According to r²SCAN+rVV10, the reaction B(C2H5)3(g) + H* → B(C2H5)2* + C2H6(g) (exchange with a surface group; the molecule's C atom bonds to the surface group's H atom, and the rest of the molecule stays on the surface) at a surface N adatom on H-covered AlN(0001)-2×2 with N adatoms (1.00 nm² cell) (remark: its k-points omit Γ, so the gap may be too wide) has a slab HOMO energy vs. vacuum before reaction of -6.34 eV, a slab LUMO energy relative to vacuum before the reaction step of -1.99 eV, an E_HOMO − E_vac of the slab after the reaction step with any gaseous product removed of -5.77 eV and an energy of the slab's lowest unoccupied state relative to the vacuum level after reaction and removal of any gas-phase product of -2.04 eV.

According to r²SCAN+rVV10, the reaction O-SiHCl2* + H2O → O-SiCl2(OH)* + H2 (co-reactant's ligand exchange; following O-H* + SiHCl3 → O-SiHCl2* + HCl; the grafted Si is bonded to one O of the surface) on OH-terminated α-cristobalite SiO2(101) with 4.9 OH nm⁻² as single silanols (1.63 nm² cell) has an E_HOMO − E_vac of the slab after the reaction step with any gaseous product removed of -8.17 eV, an energy of the slab's lowest unoccupied state relative to the vacuum level after reaction and removal of any gas-phase product of -1.73 eV and a reaction-induced change in the cell's outward surface dipole, with any gaseous byproduct removed, relative to the surface before the step of -0.24 e Å.

According to r²SCAN+rVV10, the etch step (*AsH)(*Br)2GaBr → the surface without it + GaBr3(g) (GaBr3 leaving; once the site has reacted with 3 HBr) on uncovered GaAs (110) crystal face (1.35 nm² cell) (remark: its k-points omit Γ, so the gap may be too wide) has a slab HOMO energy vs. vacuum before the reaction step of -5.91 eV, a lowest unoccupied level of the slab relative to the vacuum level before reaction of -4.21 eV, an E_HOMO − E_vac of the slab (after the step, any gaseous product desorbed) of -5.47 eV and a slab LUMO energy vs. vacuum after reaction, with any gas-phase product removed of -3.76 eV.

At the r²SCAN+rVV10 level, the etch step (*Si)2(*SiH)SiH + CF3(g) → (*Si)2(*SiH)Si• + CHF3(g) (CF3• taking H) on (100) silicon with a 2×1 dimer reconstruction and every dimer atom singly H-terminated (1.18 nm² cell) (remark: its k-points omit Γ, so the gap may be too wide) shows a slab HOMO energy vs. vacuum before the reaction step of -5.25 eV, a lowest unoccupied level of the slab relative to the vacuum level before reaction of -3.56 eV and an E_HOMO − E_vac of the slab (after the step, any gaseous product desorbed) of -5.11 eV.